TM predicts that MgYAuGa (F-43m) has a volume of 19.9 Å³ per atom.

MACE-MPA-0 (machine-learned potential) predicts that Ag$_2$HgSnS$_4$ (I-42m) (under uniaxial strain of -1% in the [001] direction) has a volume of 25.5 Å³ per atom.

r2SCAN gives HfC$_2$ (P6/mmm) a volume of 9.7 Å³ per atom.

PET-OMat-S (machine-learned potential) gives AgCu$_2$Pt (I-4m2) (remark: without LO-TO splitting) a top optical phonon of 202 cm⁻¹.